Task: estimate the r²SCAN+rVV10 result for Si(111), with one F on each top Si atom, after adsorbing 6.9 F per nm² (1.15 nm² cell) (remark: a rebuilt layer, which a real surface needn't reach; from a provisional projection).
Answer: mean F-Si ICOHP (added F bonded to 1 Si) -8.33 eV and mean F-Si bond order ICOBI (added F bonded to 1 Si) 0.65